Simulation summary

TaRhTe4 in Pmn2_1, no. 31 (r2SCAN-optimized geometry with lattice parameters a < b < c) was studied in DFT-r2SCAN (remark: without dispersion, so weakly bound layers or chains may lie too far apart; its Fermi surface is small, so slight doping could change this greatly), where its a-axis ρ₀λ figure of merit in the constant-mean-free-path approximation equals 90.6 ×10⁻¹⁶ Ω m², its (ρ₀λ)_b, constant mean free path equals 511 ×10⁻¹⁶ Ω m², its ρ₀λ product along c (constant mean free path approximation) equals 378 ×10⁻¹⁶ Ω m² and its ρ0λ from the directionally averaged conductivity in the constant-mean-free-path approximation equals 192 ×10⁻¹⁶ Ω m².